First-principles data

| Compound | Symmetry | Case | Theory | Remark | Isotropic hyperfine parameter a(⁶⁹Ga) [MHz] | ⁶⁹Ga anisotropic hyperfine parameter b (A∥ = a + 2b) [MHz] |
|---|---|---|---|---|---|---|
| beta-Ga2O3 | C2/m | P on O's site, charge +2, spin 1/2, on the O site with 3 Ga at a mean 1.91 Å, about C1 symmetry, nucleus: Ga with 3 O at 1.80 to 1.85 Å and 1 P at 2.24 Å, 2.24 Å from the atom with the most spin | DD-PBE0 on HSE06 geometries | this charge is never the stable one; the isotropic part lacks core polarization | -39.2 | 3.03 |
| hexagonal GaN | - | Fe$_\text{i}$, charge +1, spin 3/2, about C3v symmetry, nucleus: Ga with 4 N at 1.92 to 2.01 Å and 1 Fe at 2.53 Å, 2.53 Å from the atom with the most spin, mean of 3 alike | DFT-HSE06 | the isotropic part lacks core polarization | -2.94 | -0.62 |